Computed values

[Cu(H2O)4]+ in water, tetrahedral, spin multiplicity 1
functional: ωB97M-V/SMD//B3LYP-D4 with 12 explicit outer waters
mean total intrinsic atomic orbital charge on the outer waters: 0.32 e

C5H8NO4⁻(aq), singlet, protonated at amine N; ligand, in any protonation state: L-glutamate
functional: ωB97M-V/SMD//B3LYP-D4 with 12 explicit outer waters
mean total intrinsic atomic orbital charge on the outer waters: -0.42 e

molecule of C4H13N3 in an aqueous environment, singlet; ligand, in any protonation state: diethylenetriamine
functional: ωB97M-V/SMD//B3LYP-D4 with 12 explicit outer waters
mean total intrinsic atomic orbital charge on the outer waters: -0.35 e

molecule of C6H18N4 in an aqueous environment, singlet; ligand, in any protonation state: triethylenetetramine
functional: ωB97M-V/SMD//B3LYP-D4 with 12 explicit outer waters
mean total intrinsic atomic orbital charge on the outer waters: -0.44 e

[Co(OH)(H2O)5]2+ in water, geometry: octahedral, multiplicity: 1
functional: ωB97M-V/SMD//B3LYP-D4 with 12 explicit outer waters
mean total intrinsic atomic orbital charge on the outer waters: 0.66 e

[Ni(OH)(H2O)5]2+ in water, oct., spin mult. 4
functional: ωB97M-V/SMD//B3LYP-D4 with 12 explicit outer waters
remark: a ligand is largely a radical, so the oxidation state is only formal
mean total intrinsic atomic orbital charge on the outer waters: 0.66 e

aqueous [Mg(OH)2(H2O)4], octahedral, singlet
functional: ωB97M-V/SMD//B3LYP-D4 with 12 explicit outer waters
mean total intrinsic atomic orbital charge on the outer waters: -0.20 e

aqueous C6H9NO6, singlet, protonated at amine N and carboxyl O ×2; ligand, in any protonation state: nitrilotriacetate
functional: ωB97M-V/SMD//B3LYP-D4 with 12 explicit outer waters
remark: a structure keeps a stray imaginary mode
mean total intrinsic atomic orbital charge on the outer waters: 0.04 e

aqueous [Sb(OH)(H2O)4]²⁺, square pyramidal, singlet
functional: ωB97M-V/SMD//B3LYP-D4 with 12 explicit outer waters
mean total intrinsic atomic orbital charge on the outer waters: 0.55 e

C2H4NO2⁻(aq), singlet, protonated at amide N; ligand, in any protonation state: acetohydroxamate
functional: ωB97M-V/SMD//B3LYP-D4 with 12 explicit outer waters
mean total intrinsic atomic orbital charge on the outer waters: -0.46 e

[RuO3(OH)(H2O)]- in aqueous media, trigonal bipyramidal, triplet
functional: ωB97M-V/SMD//B3LYP-D4 with 12 explicit outer waters
mean total intrinsic atomic orbital charge on the outer waters: -0.23 e

C2H6NO⁻(aq), singlet; ligand, in any protonation state: ethanolamine
functional: ωB97M-V/SMD//B3LYP-D4 with 12 explicit outer waters
mean total intrinsic atomic orbital charge on the outer waters: -0.57 e

[Pb(OH)2(H2O)2]⁰(aq), seesaw-shaped, spin multiplicity 1
functional: ωB97M-V/SMD//B3LYP-D4 with 12 explicit outer waters
mean total intrinsic atomic orbital charge on the outer waters: -0.20 e

NO2⁻(aq), singlet; ligand, in any protonation state: nitrite
functional: ωB97M-V/SMD//B3LYP-D4 with 12 explicit outer waters
mean total intrinsic atomic orbital charge on the outer waters: -0.31 e

[Sn(OH)2(H2O)4]2+ in water, geometry: octahedral, multiplicity: 1
functional: ωB97M-V/SMD//B3LYP-D4 with 12 explicit outer waters
mean total intrinsic atomic orbital charge on the outer waters: 0.67 e

aqueous C2H3O3⁻, singlet, protonated at alcohol O; ligand, in any protonation state: glycolate
functional: ωB97M-V/SMD//B3LYP-D4 with 12 explicit outer waters
mean total intrinsic atomic orbital charge on the outer waters: -0.33 e

[Al(OH)2(H2O)3]+ in water, trigonal bipyramidal, spin multiplicity 1
functional: ωB97M-V/SMD//B3LYP-D4 with 12 explicit outer waters
mean total intrinsic atomic orbital charge on the outer waters: 0.33 e

C3H8NO2S⁺ cation in water, singlet, protonated at amine N, carboxyl O and thiol S; ligand, in any protonation state: L-cysteinate
functional: ωB97M-V/SMD//B3LYP-D4 with 12 explicit outer waters
mean total intrinsic atomic orbital charge on the outer waters: 0.22 e

aqueous HS2O3⁻, singlet, protonated at S; ligand, in any protonation state: thiosulfate
functional: ωB97M-V/SMD//B3LYP-D4 with 12 explicit outer waters
remark: a structure keeps a stray imaginary mode
mean total intrinsic atomic orbital charge on the outer waters: -0.23 e

aqueous-phase [Ir(H2O)6]3+, geometry: octahedral, multiplicity: 1
functional: ωB97M-V/SMD//B3LYP-D4 with 12 explicit outer waters
mean total intrinsic atomic orbital charge on the outer waters: 0.99 e

[Sn(OH)(H2O)3]+ in water, seesaw-shaped, spin multiplicity 1
functional: ωB97M-V/SMD//B3LYP-D4 with 12 explicit outer waters
mean total intrinsic atomic orbital charge on the outer waters: 0.25 e

molecule of C2H4O3 in an aqueous environment, singlet, protonated at alcohol O and carboxyl O; ligand, in any protonation state: glycolate
functional: ωB97M-V/SMD//B3LYP-D4 with 12 explicit outer waters
mean total intrinsic atomic orbital charge on the outer waters: 0.02 e

[W(OH)3(H2O)3]+ in water, six-coordinate octahedral, total spin 1
functional: ωB97M-V/SMD//B3LYP-D4 with 12 explicit outer waters
mean total intrinsic atomic orbital charge on the outer waters: 0.36 e

N2H5⁺ cation in water, singlet, protonated at amine N; ligand, in any protonation state: hydrazine
functional: ωB97M-V/SMD//B3LYP-D4 with 12 explicit outer waters
mean total intrinsic atomic orbital charge on the outer waters: 0.14 e

molecule of C5H8O2 in an aqueous environment, singlet, protonated at C; ligand, in any protonation state: acetylacetonate
functional: ωB97M-V/SMD//B3LYP-D4 with 12 explicit outer waters
mean total intrinsic atomic orbital charge on the outer waters: -0.18 e

C6H8N3O2⁻(aq), singlet, protonated at ring N; ligand, in any protonation state: L-histidinate
functional: ωB97M-V/SMD//B3LYP-D4 with 12 explicit outer waters
mean total intrinsic atomic orbital charge on the outer waters: -0.49 e

molecule of H2CO3 in an aqueous environment, singlet, protonated at O ×2; ligand, in any protonation state: carbonate
functional: ωB97M-V/SMD//B3LYP-D4 with 12 explicit outer waters
mean total intrinsic atomic orbital charge on the outer waters: 0.16 e

[As(OH)3]⁰(aq), trigonal pyramid, spin singlet
functional: ωB97M-V/SMD//B3LYP-D4 with 12 explicit outer waters
remark: a structure keeps a stray imaginary mode
mean total intrinsic atomic orbital charge on the outer waters: -0.01 e

aqueous [Sn(H2O)6]4+ complex, geometry: octahedral, multiplicity: 1
functional: ωB97M-V/SMD//B3LYP-D4 with 12 explicit outer waters
mean total intrinsic atomic orbital charge on the outer waters: 1.39 e

aqueous C2H6NO2⁺, singlet, protonated at O on N, amide N and carbonyl O; ligand, in any protonation state: acetohydroxamate
functional: ωB97M-V/SMD//B3LYP-D4 with 12 explicit outer waters
mean total intrinsic atomic orbital charge on the outer waters: 0.33 e

[Sr(H2O)9]2+ in water, tricapped trigonal prismatic, singlet
functional: ωB97M-V/SMD//B3LYP-D4 with 12 explicit outer waters
mean total intrinsic atomic orbital charge on the outer waters: 0.40 e

C10H17N2O8⁺ cation in water, singlet, protonated at amine N ×2 and carboxyl O ×3; ligand, in any protonation state: ethylenediaminetetraacetate
functional: ωB97M-V/SMD//B3LYP-D4 with 12 explicit outer waters
mean total intrinsic atomic orbital charge on the outer waters: 0.13 e